According to r2SCAN0, chalcopyrite TlCuSe2 has a calculated E_g (direct) of 0.65 eV.
At the r2SCAN+D3 level, tetragonal bismuth oxyiodide in No. 129 (remark: the highest polar mode's) shows a Γ-point TO mode frequency of 449 cm⁻¹.
According to r²SCAN, half-Heusler niobium iron antimonide has a local spin moment on Nb of 0.00 Bohr magnetons and a local spin moment on Fe of 0.00 Bohr magnetons.
At the r²SCAN level, stannite copper cadmium tin selenide in No. 121 shows an E_f of -0.45 eV atom⁻¹.
According to SCAN, Ca3Cr2Si3O12 in No. 230 (remark: in its own antiferromagnetic order) has a magnetic moment per atom of 0.00 Bohr magnetons per atom.
At the r2SCAN0 level, tetragonal CsPb2Br5 shows an isotropic modulus of rigidity of 8.94 GPa, a polycrystalline elastic modulus E of 22.1 GPa, a polycrystalline Poisson's ratio ν of 0.238, a C11 of 31.2 GPa, a C12 of 18.0 GPa and a C13 of 7.1 GPa.
At the r2SCAN+D3 level, hexaindium heptasulfide in No. 11 shows an E_f of -0.72 eV atom⁻¹.
At the HSE06 with spin-orbit coupling level, β-Ga2O3 in C2/m (on the r2SCAN structure) shows a calculated E_g (direct) of 4.20 eV. Experiment gives it a smallest direct gap of 4.76 eV (β, monoclinic).